Compound; Symmetry; Case; observed; Functional; Remark; Result
AuPtSn₈(100); C222; 12.9 Å slab; -; PET-MAD-S 1.6 (machine-learned potential); doubtful: the cells may differ in a second way, such as a distortion that only some of them made, so their differences needn't come from the stated change; E_surf 0.54 J/m^2
Cu; -; (001) film, approx. thickness 7 Å, Co instead of the outermost Cu; -; r2SCAN meta-GGA; -; workfunction 4.48 eV
ordered In₀.₆Al₀.₄P₀.₂As₀.₈; Cm; -; -; DFT (PBE); -; "calculated widest DOS gap near the Fermi level E_F 0.510 eV; calculated E_gap (HOMO-LUMO) 0.510 eV"
VFe; Pm-3m; (110) surface, 6.1 Å film; -; DFT (PBE); doubtful; total magnetic moment per atom 0.00 μB per atom
CoFe₂Rh(110); Fm3̄m; 4.1 Å slab; -; DFT (PBEsol); -; total magnetic moment per atom 2.18 μB per atom
GeSiN2O; Cm; -; -; MACE-MPA-0+D3(BJ) (machine-learned potential); -; atomic volume 12.8 Å³/atom
rock-salt MnO; Fm3̄m; -; ordered moment 4.79 μB (for Mn); DFT-LDA; not the ground state; "density of states within about 0.2 eV of the Fermi energy 0.417 states/eV per atom; average band velocity magnitude at E_F 3.373 10⁵ m/s; spin polarization around the Fermi energy 46.25 %; largest single-site spin moment (m_max) 4.638 μ_B"
η-AuSn4; Ccce; (001) surface, 6.7 Å film; -; DFT (PBE); -; workfunction 3.99 eV
AlCuIn; -; (110) film, thickness ≈ 9 Å; -; DFT (PBEsol); doubtful; density of states within about 0.2 eV of the Fermi energy 0.502 states/eV per atom
C₃Hf₂Zr₂; R3m; Cl_C (site 3 of 3), 16.7% Cl substitution; -; DFT (PBEsol); -; "cell parameter a 3.299 Å; lattice parameter c 33.80 Å; ⟨d⟩ from the doped site to its 6 NNs 2.865 Å; per-atom volume change ΔV/V_0 6.445 %"
Cd₂S₂SeZn(010); Imm2; 6.1 Å slab; -; HSE06@PBE; -; calculated band gap E_g 2.56 eV
CsCl-type CoSi(110); Pm3̄m; 11.7 Å slab; -; MACE-MPA-0 (machine-learned potential); -; E_surf 1.13 J/m^2